Calculated properties

SevenNet-l3i5 (machine-learned potential) predicts that CuTiAu4 (space group C2/m) (m/n superlattice, m = 2, n = 2) has a VRH shear modulus G of 13.95 GPa, a VRH Young's modulus of 40.45 GPa, a Poisson's ratio (Voigt–Reuss–Hill average) of 0.450, a polycrystalline longitudinal elastic wave velocity vl of 3.212 km/s, an aggregate shear-wave velocity VS of 0.973 km/s and an elastic Debye temperature θD of 128.6 K.

DFT (r2SCAN) gives Co2Cu2NiAg (space group Amm2) (1 + 1 superlattice) (remark: doubtful: it relaxed to a cell whose proportions differ from the given one's by over 8%) a total magnetic moment per atom of 0.7 μB/atom.

hybrid DFT (HSE06) predicts that Mn2CoRhZn4 (space group P4/mmm) (2 + 2 superlattice) has a total magnetic moment per atom of 1.3 μB/atom.

DFT (r2SCAN) gives TaNb2Ge2 (space group P4/mbm) a computed VBM–CBM gap of 0.0 eV.

rigid-ion Morse (force field) predicts that Mg2SiGeO6 (space group Amm2) (m/n superlattice, m = 2, n = 2) has a K0 of 204 GPa.

GW (G₀W₀@r2SCAN) predicts that Pb2Sn2SSeTe2 (space group R3m) (m/n superlattice, m = 2, n = 2) has a computed VBM–CBM gap of 0.5 eV.

BEEF-vdW gives V2GaInO8 (space group P2) (m/n superlattice, m = 1, n = 1) a directionally averaged hole effective mass (harmonic mean) of 1.251 m_e.

BEEF-vdW gives Mn3Ni (space group P-6m2) an electronic DOS in a window of about ±0.4 eV centered on the Fermi energy of 1.442 states/eV per atom.

DFT (r2SCAN) gives GaPd2CaSr (space group C2) (m/n superlattice, m = 1, n = 1) an electronic DOS in a window of about ±0.4 eV centered on the Fermi energy of 0.451 states/eV per atom.

HSE06+D3(BJ) predicts that ZrTiS4 (space group C2/m) has a volume per atom of 20 Å³/atom.

DFT (r2SCAN) predicts that InCuCoCr (space group P4/nmm) (m/n superlattice, m = 1, n = 1) (remark: doubtful: it relaxed to a cell whose proportions differ from the given one's by over 8%) has a computed VBM–CBM gap of 0.0 eV.

rVV10 gives ordered MnAl0.5Ga0.5 (space group P4/mmm) an E_f of -0.2 eV per atom.

DFT (PBEsol) gives Fe3Si (space group Pm-3n) a total magnetic moment per atom of 1.5 μB/atom. When Fe3Si (D0_3, Fm-3m) is measured, the saturation moment per atom is 1.27 μB (6.5 K, bulk, prepared at 800 C).

SevenNet-l3i5 (machine-learned potential) predicts that RuIrO4 (space group P2_1/c) (m/n superlattice, m = 1, n = 1) has a VRH shear modulus G of 101.3 GPa, a VRH Young's modulus of 271.1 GPa, a Γ-point frequency of the computational cell's topmost phonon branch of 619.8 cm⁻¹, a Poisson's ratio (Voigt–Reuss–Hill average) of 0.338, a polycrystalline longitudinal elastic wave velocity vl of 6.434 km/s and an aggregate shear-wave velocity VS of 3.184 km/s.

PBEsol+DMFT predicts that MoCoRhGa (space group P4/nmm) (1 + 1 superlattice) has a max. long-lived d moment (PM state) of 0.452 μB, a largest instantaneous d-shell magnetic moment of 1.778 μB and a mass enhancement m*/m of 1.521.

HSE12s predicts that YSiGe (space group I-4m2) (m/n superlattice, m = 1, n = 1) has a volume per atom of 20 Å³/atom.